| compound | case | theory | remark | result |
|---|---|---|---|---|
| Si₀.₅Ge₀.₅(100)-(2×1) slab with every dimer atom bonded to a single H | etch step (*Ge)Ge(OH)3 + H2O(g) + H2O(g) → *GeH + Ge(OH)4(g) + H2O(g) (H2O breaking the last Ge-Ge back bond, with a second H2O as the proton's relay; once the site has reacted with 2 H2O), 1.22 nm² cell | transition-state theory on r2SCAN+rVV10 | this method missed its lab check on barriers; a higher saddle may lie on the way; a lower path may exist; one random arrangement of the alloy | log10 of the surface reaction rate constant in s⁻¹ at 25 °C, from the adsorbed state -16.5; log10 of the surface reaction rate constant in s⁻¹ at 250 °C, from the adsorbed state -4.5; log10 of the surface reaction rate constant in s⁻¹ at 600 °C, from the adsorbed state 1.9 |
| H/Si(111) at a coverage of one H on each first-layer Si | reaction Si-H* + AlMe2(OiPr) → Si-AlMe(OiPr)* + CH4 (ligand exchange on a hydrogen-ended surface), 1.15 nm² cell | transition-state theory on r2SCAN+rVV10 | not checked against measurements | base-10 logarithm of the forward reaction rate constant (s⁻¹) from the adsorbed complex at 100 °C -3.0; base-10 logarithm of the forward reaction rate constant (s⁻¹) from the adsorbed complex at 200 °C 0.0; base-10 logarithm of the forward reaction rate constant (s⁻¹) from the adsorbed complex at 300 °C 2.0; base-10 logarithm of the forward reaction rate constant (s⁻¹) from the adsorbed complex at 400 °C 3.4 |
| hydroxylated (0001) surface of α-Al₂O₃ with a bridging OH density of 15.3 nm⁻² | reaction O-H* + AlBr3 → O-AlBr2* + HBr (first ligand exchange), 1.37 nm² cell | transition-state theory on HSE06-D3(BJ)//r2SCAN+rVV10 | r2SCAN+rVV10 missed its lab check on barriers; the products lie above the transition state | log10 of the surface reaction rate constant in s⁻¹, starting from the adsorbed state, at 100 °C -1.6; log10 of the surface reaction rate constant in s⁻¹, starting from the adsorbed state, at 200 °C 1.5; log10 of the surface reaction rate constant in s⁻¹, starting from the adsorbed state, at 300 °C 3.6; log10 of the surface reaction rate constant in s⁻¹, starting from the adsorbed state, at 400 °C 5.0 |
| chlorinated monoclinic HfO₂(1̄11) at 2.3 terminal plus 6.9 bridging Cl per nm² | etch step *HfCl2 + *O + HF(g) + H2O(g) → *HfCl2-F + *O-H + H2O(g) (HF splitting its H-F bond over HfCl2 and O, with H2O as the proton's relay), at a site where one Hf atom starts bonded to O at 1.98, O at 2.03, O at 2.06, O at 2.17, O at 2.31, Cl at 2.42, Cl at 2.73 Å, 1.31 nm² cell | transition-state theory on rev-vdW-DF2//r2SCAN+rVV10 | not checked against measurements; a barrierless path may exist; a higher saddle may lie on the way; includes the strain of a crowded layer; the products lie above the transition state | log10 of the surface reaction rate constant in s⁻¹ at 25 °C, from the adsorbed state -9.2; log10 of the surface reaction rate constant in s⁻¹ at 250 °C, from the adsorbed state -0.9; log10 of the surface reaction rate constant in s⁻¹ at 600 °C, from the adsorbed state 3.5 |
| amorphous SiO₂ surface bearing 4.1 OH groups per nm² | reaction O-SiH3* + H2O → O-SiH2(OH)* + H2 (co-reactant's ligand exchange; following O-H* + SiH3(NiPr2) → O-SiH3* + HNiPr2; the grafted Si is bonded to one O of the surface), 1.45 nm² cell | transition-state theory on ωB97M-V//r2SCAN+rVV10 | r2SCAN+rVV10 missed its lab check on barriers; one patch of a glass that a learned potential made | log10 of the surface reaction rate constant in s⁻¹, starting from the adsorbed state, at 300 °C -1.2; log10 of the surface reaction rate constant in s⁻¹, starting from the adsorbed state, at 400 °C 0.4 |
| (0001) surface of ruthenium carrying 8.9 F per nm² on the terrace | etch step *RuOF2 + *F → RuOF3(g) (the Ru is an adatom, and takes F from the terrace), 1.01 nm² cell | transition-state theory on r2SCAN+rVV10 | not checked against measurements; the products lie above the transition state | log10 of the rate coefficient for barrier crossing in s⁻¹ at 25 °C 8.1; log10 of the rate coefficient for barrier crossing in s⁻¹ at 250 °C 10.3; log10 of the rate coefficient for barrier crossing in s⁻¹ at 600 °C 11.4 |
| amorphous InGaZnO₄ surface bearing 6.9 OH groups per nm² | reaction O-H* + O-Hf(NEtMe)3* → (O)2Hf(NEtMe)2* + HNEtMe (later ligand exchange; following O-H* + Hf(NEtMe)4 → O-Hf(NEtMe)3* + HNEtMe; the grafted Hf is bonded to two O of the surface), 1.16 nm² cell | transition-state theory on RPBE//r2SCAN+rVV10 | r2SCAN+rVV10 missed its lab check on barriers; a higher saddle may lie on the way; may be largely strain; one patch of a glass that a learned potential made; the products lie above the transition state | lg(k/s⁻¹), path start → TS, at 100 °C 5.4; lg(k/s⁻¹), path start → TS, at 200 °C 6.9; lg(k/s⁻¹), path start → TS, at 300 °C 7.9; lg(k/s⁻¹), path start → TS, at 400 °C 8.6 |
| H/Ge(110) at a coverage of one H on every top-layer Ge atom | etch step (*Ge)(*GeH)2GeF + HF(g) + HF(g) → (*Ge)(*GeH)GeF2 + *GeH2 + HF(g) (HF breaking the Ge-Ge chain bond, with a second HF as the proton's relay), 1.36 nm² cell | transition-state theory on RPBE//r2SCAN+rVV10 | r2SCAN+rVV10 missed its lab check on barriers | log10 k (k in s⁻¹, reaction from the adsorbed state, 25 °C) -25.8; log10 k (k in s⁻¹, reaction from the adsorbed state, 250 °C) -9.5; log10 k (k in s⁻¹, reaction from the adsorbed state, 600 °C) -0.8 |
| unpassivated Rh(111) surface | reaction AlCl3 → AlCl2* + Cl* (dissociative adsorption), 0.99 nm² cell | transition-state theory on rev-vdW-DF2//r2SCAN+rVV10 | r2SCAN+rVV10 missed its lab check on barriers; its electronic state is in doubt; r2SCAN+rVV10's magnetism here may be an artefact | log10 of the surface reaction rate constant in s⁻¹, starting from the adsorbed state, at 100 °C 11.3; log10 of the surface reaction rate constant in s⁻¹, starting from the adsorbed state, at 200 °C 11.5; log10 of the surface reaction rate constant in s⁻¹, starting from the adsorbed state, at 300 °C 11.7; log10 of the surface reaction rate constant in s⁻¹, starting from the adsorbed state, at 400 °C 11.8 |
| β-Si₃N₄(0001) surface with 6.0 NH₂/nm² and 6.0 NH/nm² | reaction N-H* + SiH2I2 → N-SiHI2* + H2 (first ligand exchange), 1.50 nm² cell | transition-state theory on r2SCAN+rVV10 | this method missed its lab check on barriers | base-10 logarithm of the forward reaction rate constant (s⁻¹) from the adsorbed complex at 300 °C 1.3; base-10 logarithm of the forward reaction rate constant (s⁻¹) from the adsorbed complex at 400 °C 3.0 |
| biaxially strained (+1.5%) clean Si(001)-(2×1) | reaction C (second layer) + Si (top layer) → C (top layer) + Si (second layer) (direct exchange between the top two layers; the two bonded atoms swap places directly, with no adatom or vacancy to help), 2.44 nm² cell | transition-state theory on HSE06-D3(BJ)//r2SCAN+rVV10 | not checked against measurements; its electronic state is in doubt | log10[k(400 °C)/s⁻¹], starting from an intermediate 1.4; log10[k(600 °C)/s⁻¹], starting from an intermediate 4.1; log10[k(800 °C)/s⁻¹], starting from an intermediate 5.8; log10[k(1000 °C)/s⁻¹], starting from an intermediate 7.0 |
| chlorine-terminated Si(001)-2×1 surface, in-plane strain +1.5% (positive = tensile) | reaction Sn (second layer) + Si (top layer) → Sn (top layer) + Si (second layer) (direct exchange between the top two layers; the two bonded atoms swap places directly, with no adatom or vacancy to help), 2.44 nm² cell | transition-state theory on rev-vdW-DF2//r2SCAN+rVV10 | not checked against measurements | log10 of the rate coefficient for crossing the barrier, in s⁻¹, at 400 °C -8.9; log10 of the rate coefficient for crossing the barrier, in s⁻¹, at 600 °C -3.8; log10 of the rate coefficient for crossing the barrier, in s⁻¹, at 800 °C -0.5; log10 of the rate coefficient for crossing the barrier, in s⁻¹, at 1000 °C 1.7 |